Computed values

At the DFT (LDA) level, Rh4CoAl5(101) [P4/mmm] (11.6 Å film) (remark: doubtful: it includes the strain energy of another functional's geometry) shows a surface energy of 3.15 J/m2.

According to DFT-HSE06, Sc2BiSe(10-10) [R-3m] (3.4 Å film) has a theoretical band gap of 0.00 eV.